| crystal | space group | method | density [g/cm³] | energy above competing phases [meV/atom] | cohesive energy [eV/atom] | states at Fermi level [per eV per atom] |
|---|---|---|---|---|---|---|
| ScMoO2 | P2/c | DFT-r2SCAN | 5.40 | 428 | 6.21 | 0.26 |